Crystal  Space group  System  Functional  Remark  Lowest stable charge state [e]
ordered Ga0.75Al0.25P  No. 215  Ta(Al), ordered alloy  r2SCAN with HSE06 band edges  a charge may not be stable  -1
zircon (ZrSiO4)  -  Ni(i)  r2SCAN with HSE06 band edges  a lower state may be missing; the carriers may be the host's own; a charge may not be stable  -2
2H-molybdenum(IV) sulfide  -  Pt(Mo)  HSE  -  -1
Zn4SeS3  P-43m  Co on Zn's site, an ordered alloy  r2SCAN with HSE06 band edges  a further charge may be stable; this method missed its lab check  -1
ZnTe (zinc telluride)  -  Nb(Zn)  HSE  a charge may not be stable; a further charge may be stable  -2
rhombohedral perovskite lanthanum aluminum oxide  -  Nb(La)  HSE  a charge may not be stable  -2
HfZrO4  Cmmm  Mn on Zr's site  HSE  this method missed its lab check  -2
Al7BN8  No. 8  Re(Al), atomically ordered alloy, substitution at the 4b Wyckoff site, 4 neighbouring N atoms, average site–N distance 1.90 Å  r2SCAN with HSE06 band edges  a charge may not be stable; the carriers may be the host's own  -3